Formula, System, Functional, Remark, Work function shift ΔΦ on coating [eV]
clean Rh(111) single-crystal surface, "ordered monolayer of the phosphonic acid C10H6F17O3P (R-PO(OH)2 → RPO3* + H2, R = 1H,1H,2H,2H-perfluorodecyl), molecules packed at 3.22 per nm², 2 to a cell", r2SCAN+rVV10 on rev-vdW-DF2 geometries, this kind of calculation missed its lab check; such changes were mostly too negative, 1.24
clean Ir(111) single-crystal surface, "ordered monolayer of the carboxylic acid C12H24O3 (R-COOH → RCOO* + ½ H2, R = 11-hydroxyundecyl), molecules packed at 5.24 per nm², 1 to a cell", r2SCAN+rVV10 on rev-vdW-DF2 geometries, this kind of calculation missed its lab check; such changes were mostly too negative, -1.97